{"compound": "Ba3GaSn3", "space_group": "C2/m", "method": "r²SCAN", "44 component of the elastic stiffness tensor in Voigt notation [GPa]": 24.9, "55 component of the elastic stiffness tensor in Voigt notation [GPa]": 16.9, "66 component of the elastic stiffness tensor in Voigt notation [GPa]": 13.0, "15 component of the elastic stiffness tensor in Voigt notation [GPa]": -1.3, "25 component of the elastic stiffness tensor in Voigt notation [GPa]": 2.2, "35 component of the elastic stiffness tensor in Voigt notation [GPa]": -1.5}
{"compound": "Ni3Zn2Al8", "space_group": "Cmmm", "method": "r²SCAN", "44 component of the elastic stiffness tensor in Voigt notation [GPa]": 85.1, "55 component of the elastic stiffness tensor in Voigt notation [GPa]": 53.0, "66 component of the elastic stiffness tensor in Voigt notation [GPa]": 82.6}
{"compound": "Cu2HgGeTeS3", "space_group": "Cm", "method": "r²SCAN", "46 component of the elastic stiffness tensor in Voigt notation [GPa]": -1.1}
{"compound": "Cu2Mg7O9", "space_group": "P-1", "method": "r²SCAN", "44 component of the elastic stiffness tensor in Voigt notation [GPa]": 103, "55 component of the elastic stiffness tensor in Voigt notation [GPa]": 118, "66 component of the elastic stiffness tensor in Voigt notation [GPa]": 104, "14 component of the elastic stiffness tensor in Voigt notation [GPa]": 21.5, "15 component of the elastic stiffness tensor in Voigt notation [GPa]": -19.5, "16 component of the elastic stiffness tensor in Voigt notation [GPa]": 27.8}
{"compound": "Ca3WN4", "space_group": "Pmn2_1", "method": "r²SCAN", "44 component of the elastic stiffness tensor in Voigt notation [GPa]": 58.0, "55 component of the elastic stiffness tensor in Voigt notation [GPa]": 62.2, "66 component of the elastic stiffness tensor in Voigt notation [GPa]": 15.1}
{"compound": "ZrTi2O6", "space_group": "Cm", "method": "r²SCAN", "11 component of the elastic stiffness tensor in Voigt notation [GPa]": 297, "12 component of the elastic stiffness tensor in Voigt notation [GPa]": 123, "13 component of the elastic stiffness tensor in Voigt notation [GPa]": 129, "22 component of the elastic stiffness tensor in Voigt notation [GPa]": 312, "23 component of the elastic stiffness tensor in Voigt notation [GPa]": 112, "33 component of the elastic stiffness tensor in Voigt notation [GPa]": 269}
{"compound": "defect stannite zinc gallium selenide", "method": "r²SCAN", "11 component of the elastic stiffness tensor in Voigt notation [GPa]": 71.3, "12 component of the elastic stiffness tensor in Voigt notation [GPa]": 43.4, "13 component of the elastic stiffness tensor in Voigt notation [GPa]": 30.5, "33 component of the elastic stiffness tensor in Voigt notation [GPa]": 67.3, "44 component of the elastic stiffness tensor in Voigt notation [GPa]": 33.9, "66 component of the elastic stiffness tensor in Voigt notation [GPa]": 47.8}
{"compound": "C7H5ClN2O2", "space_group": "P-1", "method": "r²SCAN+rVV10", "11 component of the elastic stiffness tensor in Voigt notation [GPa]": 26.0, "12 component of the elastic stiffness tensor in Voigt notation [GPa]": 12.9, "13 component of the elastic stiffness tensor in Voigt notation [GPa]": 7.4, "22 component of the elastic stiffness tensor in Voigt notation [GPa]": 14.9, "23 component of the elastic stiffness tensor in Voigt notation [GPa]": 3.8, "33 component of the elastic stiffness tensor in Voigt notation [GPa]": 27.4}
{"compound": "La2ZnSnS5", "space_group": "Cmc21", "method": "r²SCAN", "11 component of the elastic stiffness tensor in Voigt notation [GPa]": 135, "12 component of the elastic stiffness tensor in Voigt notation [GPa]": 47.5, "13 component of the elastic stiffness tensor in Voigt notation [GPa]": 60.6, "22 component of the elastic stiffness tensor in Voigt notation [GPa]": 68.5, "23 component of the elastic stiffness tensor in Voigt notation [GPa]": 55.5, "33 component of the elastic stiffness tensor in Voigt notation [GPa]": 91.3}
{"compound": "WNi2Pt2", "space_group": "C2/m", "method": "r²SCAN", "44 component of the elastic stiffness tensor in Voigt notation [GPa]": 161, "55 component of the elastic stiffness tensor in Voigt notation [GPa]": 98.5, "66 component of the elastic stiffness tensor in Voigt notation [GPa]": 140, "15 component of the elastic stiffness tensor in Voigt notation [GPa]": 53.9, "25 component of the elastic stiffness tensor in Voigt notation [GPa]": -2.0, "35 component of the elastic stiffness tensor in Voigt notation [GPa]": -15.2}
{"compound": "Mg2CrTaO6", "space_group": "P2_1/m", "method": "r²SCAN+U", "44 component of the elastic stiffness tensor in Voigt notation [GPa]": 87.2, "55 component of the elastic stiffness tensor in Voigt notation [GPa]": 115, "66 component of the elastic stiffness tensor in Voigt notation [GPa]": 98.5, "15 component of the elastic stiffness tensor in Voigt notation [GPa]": 4.9, "25 component of the elastic stiffness tensor in Voigt notation [GPa]": 1.0, "35 component of the elastic stiffness tensor in Voigt notation [GPa]": 1.2}
{"compound": "C10H16ClNO", "space_group": "P21", "method": "r²SCAN+rVV10", "44 component of the elastic stiffness tensor in Voigt notation [GPa]": 3.2, "55 component of the elastic stiffness tensor in Voigt notation [GPa]": 0.9, "66 component of the elastic stiffness tensor in Voigt notation [GPa]": 5.2, "15 component of the elastic stiffness tensor in Voigt notation [GPa]": 0.8, "25 component of the elastic stiffness tensor in Voigt notation [GPa]": 1.9, "35 component of the elastic stiffness tensor in Voigt notation [GPa]": 2.6}